Calculated properties

Interstitial hydrogen adjacent to an aluminum vacancy in θ-Al2O3 (charge +1, spin 3/2, on the Al site with 4 O at a mean 1.77 Å, about Cs symmetry, nucleus: O with 3 Al at 1.80 to 1.94 Å, 4.76 Å from the atom with the most spin, mean of 2 alike) was studied in PBEsol on HSE06 geometries, where its isotropic ¹⁷O hyperfine constant A_iso equals -7.07 MHz, its uniaxial hyperfine constant b of the oxygen-17 nucleus (A∥ = a + 2b) equals -20.2 MHz, its quadrupolar coupling constant χ of oxygen-17 equals -4.31 MHz and its spin density integrated over the atom's Voronoi cell equals 0.384 electrons.

Within RPBE on rescaled r2SCAN geometries, interstitial hydrogen in Ta4N5 [I4/m, No. 87] (alternative low-energy site, H coordinated by 1 N, 1.22 Å from the nearest ideal N position) (remark: not checked against measurements) is found to have a relative energy E_rel with respect to the site most favoured by r2SCAN (H with 1 neighbouring N, no zero-point correction) of -0.06 eV.

Within HSE06-D3(BJ)//r2SCAN+rVV10 with a ωB97M-V cluster correction, the reaction O-SiH(NMe2)(OH)* + H2O → O-SiH(OH)2* + HNMe2 (co-reactant's ligand exchange; following O-H* + SiH(NMe2)3 → O-SiH(NMe2)2* + HNMe2 and then O-SiH(NMe2)2* + H2O → O-SiH(NMe2)(OH)* + HNMe2; the grafted Si is bonded to one O of the surface) on (101) surface of α-cristobalite SiO2 with 4.9 Q³ silanols per nm² (lateral cell size 1.63 nm²) (remark: r2SCAN+rVV10 missed its lab check on barriers; a higher saddle may lie on the way; the by-product is still bonded) is found to have an activation barrier for the reverse reaction, starting from the adsorbed products of 0.27 eV.

Within r²SCAN, an O atom (neighbours Ga at 1.89 Å (which has 4 O), Ga at 1.93 Å (4 O), Ga at 2.07 Å (4 O); 3.15 Å from the defect) at an O vacancy (charge +2; the missing O was bonded to 2 Ga and 2 Zn; nearest metals Ga at 2.2 Å, Ga at 2.4 Å, Zn at 2.5 Å, Zn at 2.8 Å and Ga at 3.4 Å) in amorphous ternary oxide containing gallium and zinc in a mole ratio of 5 to 1 (remark: not checked against measurements; a learned potential made the glass; without the cell's charged background, about 0.2 eV higher per unit of positive charge; with the core hole its sign may differ) is found to have an O 1s binding energy shift in the initial-state approximation, relative to the O mean in the pristine film of 1.06 eV and an O 1s binding energy shift without final-state effects, relative to the same atom in the absence of the defect of 1.07 eV.

Within rev-vdW-DF2, a 6-layer stack of WS2 in AbA BcB CaC BcB CaC AbA stacking (sites lettered from the bottom, anions in capitals) (remark: not checked against measurements) is found to have an in-plane lattice parameter a constrained to the monolayer value of 3.170 Å, a Δφ (electrostatic potential in vacuum, above minus below) of -183.1 mV and a vertical electric polarisation P_2D (upwards taken as positive) of -1.621 pC/m.

the reaction of the OH⁻ anion with In(OH)2(H2O)–AsH2 (model compound for InAs) that cleaves the In–As linkage in water (4 additional explicit solvent waters, etchant standard state 1 mol/L, alternative (non-minimum) pathway, hydrolytic) was studied in LC-ωPBE-D3(BJ)/SMD//B3LYP-D4 (remark: this method missed its lab check; the metal has fewer neighbors than in many solids, so may react far more easily than its film; the metal may hold too few waters; ωB97M-V's barriers on metals are below measured ones), where its activation free energy at 25 °C (largest rise from the reactants or any earlier minimum) equals 107.7 kJ/mol.

Within B3LYP-D4/C-PCM, the third intermediate in the aqueous oxidation of the Ge-Sn bond of GeF3-SnH3 (a cluster model of GeSn) by HO2⁻ (3 further explicit waters, etchant at 1 mol/L, multistep oxidation; at this point: adduct) is found to have a Ge–Sn distance to the leaving group of 2.623 Å, a new Ge–O bond length of 1.858 Å and a bond angle between the newly attached and departing groups of 128 degrees.

Within B2GP-PLYP-D3(BJ)//ωB97X-D3(BJ), the gas-phase dissociative electron attachment e⁻ + RuH(hfac)(CO)2 → RuH(CO)2 + hfac⁻ (hfac: hexafluoroacetylacetonato) (remark: not checked against measurements) is found to have a thermochemical threshold at 0 K of 0.98 eV.

Within B3LYP-D4/C-PCM, the cleavage by OH⁻ with N(CH3)4⁺ of the Si–O bond of Si(NH2)2(OH)–OSiH3, a silicon oxynitride cluster, in aqueous medium (with 3 extra water molecules treated explicitly, 1 mol L⁻¹ preassembled etchant, via an associative pathway) (remark: this method missed its lab check) is found to have a rise in G at 25 °C evaluated between the same two points as the ωB97M-V barrier of 61.3 kJ/mol.

Within transition-state theory on RPBE with PBEsol's prefactor, a single Nb adatom on the Pd(111) surface (remark: the same calculation in r2SCAN+rVV10 missed its lab check on barriers; the program warned about an electronic state; the slab's magnetism may be an artefact; only a scale, as the barrier is under 3 kT) is found to have a jump rate per path along the easiest diffusion direction at 25 °C of 2.9e+11 s⁻¹, a jump rate per path along the easiest diffusion direction at 100 °C of 4.8e+11 s⁻¹, a jump rate per path along the easiest diffusion direction at 250 °C of 8.8e+11 s⁻¹ and a jump rate per path along the easiest diffusion direction at 400 °C of 1.2e+12 s⁻¹.

the reaction AlH3(N(CH3)3)* → AlH3* + N(CH3)3* on Al-terminated Al3Ti(110) precovered with 3.6 CH3CH(CH3)O per nm² (lateral cell area: 1.4 nm²) was studied in optB88-vdW//rev-vdW-DF2 (remark: the same calculation in rev-vdW-DF2 missed its lab check on clean surfaces' barriers; the layer rearranges into a higher form than its reference, and a lower one may exist; the barrier may be far too high, as the top wasn't joined to the reactant; no saddle, as the path falls straight to the products), where its peak energy of the proposed reaction pathway with respect to the adsorbed reactant equals 0.58 eV and its peak energy of the proposed reaction pathway with respect to the gaseous reactant equals -0.21 eV.

The etch step CHF3(g) → CHF2 (on 1 O) + F (on 1 W) (CHF3 breaking its C-F bond) on WO3(001) (monoclinic phase, bare surface) (A = 1.08 nm² per surface cell) was studied in HSE06-D3(BJ)//r2SCAN+rVV10 (remark: not checked against measurements), where its E_ads of the reactant prior to reaction (more negative = stronger binding) equals -0.38 eV, its reaction energy from the separated reactants to the product equals -0.06 eV and its E(lowest product found) − E(separated reactants) for the same dissociation (product bonding may differ from the equation) equals -0.16 eV.

The etch step SOCl2(g) → Cl (on 1 Hf) + SOCl (on 1 Hf and 1 O), with the surface's O-Hf formed, and Hf-O parted (SOCl2 breaking its S-Cl bond) on bare amorphous HfO2 (1.19 nm² cell) was studied in transition-state theory on RPBE//r2SCAN+rVV10 (remark: not checked against measurements; one patch of a glass that a learned potential made), where its log10 of the reaction rate per free site (s⁻¹) from the gas at 1 Torr and 600 °C equals -1.3, its log10(k/s⁻¹) from the adsorbed state at 25 °C equals 3.8, its log10(k/s⁻¹) from the adsorbed state at 250 °C equals 7.3 and its log10(k/s⁻¹) from the adsorbed state at 600 °C equals 9.2.

An O atom (bonded to 3 Ga at 1.83 to 1.90 Å) in amorphous multicomponent oxide with In, Ga and Zn cations in a mole ratio of 1:4:1 (no defects, quench #4) was studied in HSE06 on r2SCAN geometries (remark: such values missed their lab check; a learned potential made the glass), where its C_Q (e²qQ/h) of ¹⁷O equals 6.00 MHz.

Within harmonic transition-state theory on optB88-vdW//rev-vdW-DF2, the reaction ZrCp2Cl2* + AlI2* → ZrCp2Cl* + AlClI2* on Al-terminated D023-ZrAl3(110) (remark: the same calculation in rev-vdW-DF2 missed its lab check on barriers) is found to have a lg(k_rev/s⁻¹) at 300 °C, site-normalised, unit coverages of 9.5.

Within LAK on r2SCAN geometries, an In atom (with a share of the trapped electrons; neighbours O at 2.12, 2.21 and 2.28 Å; nearest metal In at 3.28 Å; 3.05 Å from the defect) at an O vacancy holding one H (charge -1; as H on metal; the missing O was bonded to 2 In and 1 Ga; nearest metals Ga at 1.9 Å, In at 2.2 Å, In at 2.3 Å, In at 3.0 Å and In at 3.6 Å) in amorphous ternary oxide containing indium and gallium in a mole ratio of 2 to 1 (remark: such values missed their lab check, which had only other elements; a learned potential made the glass; it may ionize in a larger cell; metals trap two of the electrons, and in HSE06 such forms are almost never as stable as charge +1; includes a lasting rearrangement of the glass) is found to have a ¹¹⁵In nuclear quadrupole coupling constant (C_Q) of -295 MHz and a ηQ of 0.79.

bond scission in adsorbed CH3CHCH2N(CH3)CH3 yielding CH3CHCHN(CH3)CH3* + H* on the Ni/Si termination of NiSi(010) (Miller indices for b < a < c) was studied in RPBE//rev-vdW-DF2 (remark: a much lower path may exist), where its activation energy (Ea) relative to the adsorbed reactant state equals 0.94 eV.

Within r2SCAN+rVV10, the band of the O-H stretch of OH bonded to two Zn (one mode per cell) at the reacting site after the step O-H* + O-AlMe2* → (O)2AlMe* + CH4 (earlier: AlMe3 monomer binds at O-H and loses Me as CH4) on amorphous InGaZnO4 surface model (OH coverage = 6.9 nm⁻²) (A_cell = 1.2 nm²) (remark: one small patch, and a learned potential made the glass; noisy force constants; the product may have lower forms) is found to have a bond-projected interatomic force constant in Cartesian coordinates of 48.0 eV/Å².

A surface Zn atom (bonded to 4 O; 1.3 Å below the adsorbate-free surface's top heavy atom; Zn-O 1.93 to 2.02 Å) beside reacted SiH4 (split into SiH3 (on O) and H (on Zn)) on hydroxylated wz-ZnO(0001) (5.6 μ-OH nm⁻²) (coverage 0.92 × 10¹⁴ cm⁻²) was studied in r2SCAN ΔSCF on r2SCAN+rVV10 geometries (remark: its lab check passed, but had no case like this; the slab has an unscreened polarization field; the slab's own field lowers the top's lines by roughly 0.2 eV against the substrate's; other products may be lower), where its binding energy offset of the zinc 2p3/2 photoemission peak from the substrate's own peak equals 0.03 eV and its Zn 2p3/2 XPS shift due to initial-state effects, measured from the substrate's own peak equals -0.16 eV.

the decomposition of Si3H8* to SiH3SiH2SiH2* + H* over silicon-terminated NbSi2(10-12) with preadsorbed bromine (6.5 atoms/nm²) (lateral cell area: 1.53 nm²) was studied in r2SCAN+rVV10//rev-vdW-DF2 (remark: not checked against measurements; the surface itself rearranges; an adsorbed state may be short-lived), where its reaction energy relative to isolated adsorbed species, without coadsorbate interactions equals -0.31 eV.

An O atom (bonded to 3 In; 2.56 Å from the defect) at an O vacancy with one H 3.1 Å away (charge -1; as H on metal; the missing O was bonded to 3 In; the metals nearest to the vacant site are In at 1.5 Å, In at 2.1 Å, In at 2.4 Å, Zn at 2.4 Å and In at 3.6 Å) in amorphous ternary oxide containing indium and zinc in a mole ratio of 2 to 1 was studied in r²SCAN (remark: such values missed their lab check; a learned potential made the glass; it may ionize in a larger cell; metals trap two of the electrons, and in HSE06 such forms are almost never as stable as charge +1; includes a lasting rearrangement of the glass), where its C_Q (e²qQ/h) of ¹⁷O equals 5.58 MHz and its ηQ equals 0.39.

Within r2SCAN+rVV10, the reaction W(CO)4* → W(CO)4(g) at the added W atom (originally bonded to 4 W) on W(110) with an adatom (1.77 nm² cell) (remark: not checked against measurements; a state may be metastable) is found to have an E_des(etch product) of 7.25 eV.

the reaction CH4* → CH3* + H* on Si-terminated C54-TiSi2(111) precovered with 10.3 CH3 per nm² (lateral cell area: 1.36 nm²) was studied in rev-vdW-DF2 (remark: this method missed its lab check on clean surfaces' barriers; the layer has a lower arrangement that the search missed; the barrier may be too high, as the path starts above the reactants' lowest state; the surface itself rearranges; counts from the reactant's rearranged layer; the top may be too high, as its layer is in a higher form than the reactant's; may include a further rebuilding of the surface), where its TS energy vs. gas-phase reactant equals 3.07 eV and its coverage-induced shift of the transition-state energy from its clean-surface value, both relative to the gas phase equals 1.82 eV.

Within r2SCAN+rVV10, zinc-blende AlN co-doped with 4.17% Zn on the cation sublattice and 4.17% O on the anion sublattice (0 GPa, Al46Zn2N46O2 quasirandom supercell, single configuration) is found to have an ECN of Al of 4.0, a mean Al bond length of 1.887 Å, an ECN of Zn of 3.7, a mean Zn bond length of 1.996 Å, an ECN of N of 4.0 and a mean N bond length of 1.889 Å.